Task: estimate the r2SCAN+D3(BJ) result for the point defect I(Te) (site 1 of 3) in monoclinic hafnium tritelluride [P2_1/m] (1 in 24).
Answer: electronic density of states near the Fermi level (within about 0.4 eV) 0.273 states/eV per atom